Computed values

- single gold adatom on silver (111) subjected to 3% in-plane biaxial compression: transition-state theory on r2SCAN+rVV10 (remark: not checked against measurements; only a scale, as the barrier is under 3 kT) per-path rate constant for hopping in the lowest-barrier direction at 25 °C 1.4e+11 s⁻¹, per-path rate constant for hopping in the lowest-barrier direction at 100 °C 2.1e+11 s⁻¹, per-path rate constant for hopping in the lowest-barrier direction at 250 °C 3.4e+11 s⁻¹, per-path rate constant for hopping in the lowest-barrier direction at 400 °C 4.4e+11 s⁻¹
- amorphous Ga-Zn-O with Ga:Zn = 5:1, O atom (bonded to 3 Ga; 2.63 Å from the defect) at interstitial H (charge -1; as H on metal; nearest metals Ga at 1.5 Å, Ga at 2.4 Å, Ga at 2.6 Å, Ga at 3.0 Å and Ga at 3.1 Å): LAK on r2SCAN geometries (remark: such values missed their lab check; a learned potential made the glass; usually not the lowest form at this charge) ¹⁷O C_Q 5.58 MHz
- amorphous In-Ga oxide (In:Ga = 1:5), Ga atom (bonded to 4 O; 2.84 Å from the defect) at an O vacancy holding one H (charge -1; as H on metal; the missing O was bonded to 1 In and 2 Ga; nearest metals Ga at 1.3 Å, Ga at 1.8 Å, In at 2.4 Å, Ga at 3.1 Å and Ga at 3.6 Å): HSE06 on r2SCAN geometries (remark: such values missed their lab check; a learned potential made the glass; the structure isn't a minimum in HSE06; it may ionize in a larger cell; metals trap two of the electrons, and in HSE06 such forms are almost never as stable as charge +1) ⁷¹Ga quadrupolar coupling constant C_Q 19.2 MHz
- α-cristobalite SiO2(101) with 4.9 single silanols per nm², band of the Mo-Cl stretch of Cl bonded to Mo (mixed with the skeletal bend at Mo bonded to three Cl and two O; one mode per cell) at the reacting site before the step O-MoOCl3* + H2S → O-MoOCl2(SH)* + HCl (earlier: MoOCl4 binds at O-H and loses Cl as HCl), 1.6 nm² cell: rev-vdW-DF2 bond length averaged over the stretching bonds 2.329 Å
- monoclinic ZrO2 [P21/c], F on O's site next to Ga on Zr's site, charge +1, spin 1/2, on the O site with 3 Zr at a mean 2.09 Å, about C1 symmetry, nucleus: Zr with 7 O at 2.03 to 2.30 Å, 2.3 Å from the atom with the most spin: r2SCAN on HSE06 geometries (remark: a lower, rearranged state exists; the isotropic part is numerically unsure by about 3 MHz; the isotropic part lacks core polarization; in a test radical the isotropic part was over 25% off the all-electron value) isotropic hyperfine parameter a for zirconium-91 7.56 MHz
- sapphire (Al2O3), (Y_Al–V_O) defect complex, spin-polarized, total moment 0 μB at charge state 0 and 1 μB at charge state -1: HISS (remark: this method missed its lab check) transition level ε(0/1-) measured from the VBM 7.65 eV, transition level ε(0/1-) measured down from the CBM 1.79 eV
- amorphous indium gallium zinc oxide with an atomic ratio of In:Ga:Zn = 1:2:1, H atom (neighbours Ga at 1.58 Å (which has 3 O), Ga at 1.99 Å (3 O); nearest O at 2.66 and 2.67 Å) at an O vacancy holding one H (charge 0; as H on metal; the missing O was bonded to 2 Ga and 1 Zn; nearest metals Ga at 1.7 Å, Ga at 1.9 Å, Zn at 2.6 Å, Ga at 3.0 Å and Ga at 3.2 Å): r²SCAN (remark: not checked against measurements; a learned potential made the glass; it may ionize in a larger cell; this form is never the stable one in HSE06) isotropic ¹H HFCC 27.9 MHz, ¹H hyperfine interaction along the principal axis of weakest coupling 18.4 MHz, ¹H hyperfine interaction along the principal axis of second-strongest coupling 18.7 MHz, largest-magnitude principal value of the ¹H hyperfine tensor 46.5 MHz
- gallium arsenide GaAs [F-43m, No. 216], substitutional Ti on the Ga site at the As core of the Lomer edge dislocation, Burgers vector 1/2⟨110⟩, line along ⟨110⟩, glide plane (001), core structure: 5/7 ring, one defect per 16.0 Å of line: r²SCAN (remark: this method missed its lab check in Si; may be much too strong, as the cell's other dislocations add to the shear; the clean dislocation would itself be charged; includes the potential of a charged line, which depends on the cell; the crystal between the cell's cores is strongly sheared) dislocation binding energy (positive = attractive), EF at 47% of the gap above the VBM, charge -1 at the core and 0 in the bulk 0.69 eV